Calculated properties

[r2SCAN on PBEsol geometries] Cu (copper) in Fm-3m, V on Cu's site at the 1/2⟨110⟩ edge dislocation, Burgers vector 1/2⟨110⟩, line along ⟨112⟩, glide plane (111), one defect per 8.7 Å of line (remark: this method missed its lab check): segregation energy to the dislocation, sign chosen so that positive means attraction = 0.16 eV
[r2SCAN+rVV10] freestanding (-111)-oriented monoclinic Hf0.5Zr0.5O2 (P21/c) thin film with a thickness of 5 cation layers, Hf and Zr in alternate planes, with 1 H2O taken up on each face per 44 Å² cell (remark: not checked against measurements; sensitive to the arrangement of H; the k-mesh can miss a band edge): ionization potential (IP) at the face with the higher vacuum level = 6.99 eV, ionization energy of the surface with the lower vacuum level = 6.43 eV, electron affinity (EA) at the higher-vacuum-level face = 2.66 eV, electron affinity (EA) on the lower-vacuum-level side = 2.09 eV, calculated bandgap energy (counting any surface states) = 4.3 eV
[a mean-field microkinetic model on optB88-vdW//rev-vdW-DF2 (worse than guessing on published processes)] thermal atomic layer deposition of molybdenum on molybdenum (110) by alternating exposures to first Mo((CH3)3CN)2(N(CH3)2)2 and then H2O, doses: 10 Pa for 2 s then 100 Pa for 10 s, with 5 s purges (remark: this model missed its lab check; the model has no sink for the precursor's carbon, so any that stays limits growth; saturation is unsure, as dense layers rebuild the surface; no growth of Mo, with solid MoC favoured; that may be false, as this functional puts deposition too far uphill; not yet steady): net Mo growth per cycle at 300 °C = 0.0059 atoms/nm²
[PBEsol] beryllium-doped TiO2 in the rutile phase (1 Be replacing Ti, 1 Be interstitial, 16-f.u. cell), lowest arrangement found, stress-free, space group C2/m, the ideal rutile cell's axes a ≤ b (remark: the same calculation in r2SCAN+rVV10 missed its lab check; the rutile cell is partly reconstructed; the rutile cell can't hold a distortion that may lower it; undoped rutile TiO2 comes out much too soft): wavenumber of the soft transverse optical phonon polarised along a = 129 cm^-1, soft-mode frequency ω_s in the b direction = 66 cm^-1, soft-mode wavenumber along c = 72 cm^-1, fraction of the a-axis ionic permittivity due to the soft mode = 0.15, ratio of the soft-mode dielectric strength to the ionic permittivity along b = 0.13, soft-mode share of the c-axis lattice permittivity = 0.35
[PBEsol on HSE06 geometries] GaN (gallium nitride), Na replacing Ga, charge 0, spin 1, about Cs symmetry, nucleus: Ga with 4 N at 1.87 to 1.98 Å, 3.96 Å from the atom with the most spin (remark: the isotropic part lacks core polarization): ⁶⁹Ga isotropic hyperfine coupling = -14.6 MHz, dipolar hyperfine coupling T(⁶⁹Ga) (A∥ = A_iso + 2T) = -0.14 MHz
[r2SCAN+rVV10//rev-vdW-DF2] bond scission of adsorbed SiI2CH2CHCH2 that gives CH2CHCH2* and SiI2* on the Si-terminated (111) surface of NiSi2 (remark: the same calculation in rev-vdW-DF2 missed its lab check; a reactant or product has no intact minimum; further bonds break past the saddle): energy barrier for the surface reaction from the adsorbed initial state = 1.20 eV
[harmonic transition-state theory on optB88-vdW//rev-vdW-DF2] bond scission of adsorbed CH2OH that gives HCHO* and H* on nickel (111) (remark: the same calculation in rev-vdW-DF2 missed its lab check on barriers): log10 of the forward rate constant in s⁻¹ at 200 °C = 7.5, log10 of the forward rate constant in s⁻¹ at 300 °C = 8.5, log10 of the forward rate constant in s⁻¹ at 400 °C = 9.2, log10 of the reverse reaction rate per site in s⁻¹ at unit coverages and 300 °C = 4.2
[ωB97M-V/C-PCM//B3LYP-D4 with no outer waters and a literature proton hydration energy] [Zr(OH)4(H2O)2](aq) + H⁺(aq) + Br⁻(aq) = [ZrBr(OH)3(H2O)2](aq) + H2O (remark: not checked against measurements, and ωB97M-V/SMD's mean absolute error on binding constants is 8.1 log units): log10(K_eq) at T = 25 °C = 2.9
[optB88-vdW//r2SCAN+rVV10] methylated amorphous SiO2 (a model of SiOCH), with 2.8 Si-CH3 and 1.4 OH per nm², inhibitor layer of benzoic acid (bound by PhCOOH + OH* → C7H5O2* + H2O), 1.45 nm² cell (remark: r2SCAN+rVV10 missed its lab check on layers' densities and losses; another form might fill its gaps; one patch of a glass that a learned potential made; the slab may have a lower form; this layer may not form): stepwise reaction energy per added molecule for a coverage increase from 0 to 0.7 molecules/nm² = -0.20 eV, stepwise reaction energy per added molecule for a coverage increase from 0.7 to 1.4 molecules/nm² = 0.80 eV
[RPBE] carbon at the coincidence-lattice interface between the (110) face of Mo and the (0001) face of Ti, one solute atom per 1.05 nm², matched at 15:14 surface cells, rotated by 0.4°, Ti strained by 1.4% and -0.6% (remark: not checked against measurements; an idealized interface, with no sites tried inside the Ti; the partner has distorted): solute trapping energy at the most stable trap site relative to an interstitial site in bulk Mo, negative if trapped = -2.42 eV
[scalar-relativistic Hartree-Fock] an isolated pair of neutral Ge and Ir atoms, lowest electronic state found, spin-unrestricted (remark: unlike r2SCAN's): net number of unpaired electrons at 0.9 Å = 3, net number of unpaired electrons at 1 Å = 3
[r2SCAN] initially clean Si(100)-p(2×2) buckled-dimer surface with Cl at a coverage of 10.2 × 10¹⁴ cm⁻², one impact of a neutral 25 eV Ar atom, incident along the normal, on a line that passes 1.55 Å from Cl 0.7 Å below the top and 1.81 Å from Cl 1.9 Å below the top, slab at 0 K (remark: not checked against measurements; one trajectory, not a mean): residual energy change ΔE (relaxed slab and departed species at rest minus unperturbed slab and free projectile) = 2.36 eV
[HISS] Al on In's site with added H near the interface of amorphous Al2O3 on bixbyite In2O3(001), 6.6 Å into the bixbyite In2O3 from interface 1 (remark: one site in one model; its depth differs with its charge; the same calculation in HSE06 missed its lab check): charge-transition level (+3/+1) above the valence band edge of bixbyite In2O3 = 1.25 eV
[B2GP-PLYP-D3(BJ)//ωB97X-D3(BJ)] gaseous TiH4, name: titanium tetrahydride (remark: not checked against measurements; spin-contaminated): vertical ionization potential = 11.49 eV
[r2SCAN] a-GaZnO (Ga:Zn = 2:1), Ga atom (neighbours O at 1.82, 1.84, 1.84 and 1.86 Å; nearest metal Zn at 3.19 Å; 4.67 Å from the defect) at an O vacancy (charge +1; the missing O was bonded to 2 Ga and 1 Zn; nearest metals Ga at 1.9 Å, Zn at 2.0 Å, Ga at 2.2 Å, Ga at 3.2 Å and Ga at 3.5 Å) (remark: not checked against measurements; a learned potential made the glass; this method's Ga and In couplings were 30 to 70% too small in two measured radicals; the isotropic part lacks core polarization; this form is never the stable one in HSE06): A_iso(⁶⁹Ga) = 39.3 MHz, principal hyperfine parameter A_ii(⁶⁹Ga), smallest by absolute value = 37.0 MHz, ⁶⁹Ga hyperfine coupling A_yy (intermediate-magnitude principal value) = 37.6 MHz, largest-magnitude ⁶⁹Ga A-tensor principal component = 43.3 MHz
[optB88-vdW on rev-vdW-DF2 geometries] clean (001) surface of monoclinic HfO2, ordered monolayer of the thiol C12H26S (R-SH → RS* + H*, R = dodecyl, H* on a surface anion) (remark: this kind of calculation missed its lab check; at one density or more, includes a rearrangement of the surface): surface density that minimises the energy per molecule, of the two values 2.53 and 3.79 = 3.79 molecules/nm²